{"formula": "Nb₆AlGaC₂", "sg": "#38", "xc": "SOGGA", "remark": "doubtful: it includes the strain energy of another functional's geometry", "energy relative to the composition-weighted average of Nb₃GaC and Nb₃AlC in their Cmcm forms [meV atom⁻¹]": -0.099}